Simulation summary

1. ordered In0.5Al0.5GaO3 (R3): HSE (remark: doubtful: it includes the strain energy of another functional's geometry) energy of mixing from InAl3O6 and InGa3O6 in the R3 structure 1.975 meV/atom
2. InAl2GaO6 (R3): r²SCAN energy of mixing from InAl3O6 and InGa3O6 in the R3 structure 11.35 meV/atom